Computed values

Within HSE06 (partly with r²SCAN force constants) + T-matrix and Boltzmann transport, Sn on Al's site in wurtzite AlN in P63mc (charge +1, no free-carrier scattering, 1e20 defects/cm³) (remark: the same calculation in r2SCAN missed its lab check on dopants that give free carriers) is found to have a ⟨τ_ph-def⁻¹⟩ at 2 THz (mass difference only) of 1.9 ns⁻¹, a ⟨τ_ph-def⁻¹⟩ at 3 THz (mass difference only) of 17 ns⁻¹, a ⟨τ_ph-def⁻¹⟩ at 4 THz (mass difference only) of 160 ns⁻¹, a ⟨τ_ph-def⁻¹⟩ at 6 THz (mass difference only) of 140 ns⁻¹, a ⟨τ_ph-def⁻¹⟩ at 8 THz (mass difference only) of 59 ns⁻¹ and a ⟨τ_ph-def⁻¹⟩ at 12 THz (mass difference only) of 69 ns⁻¹.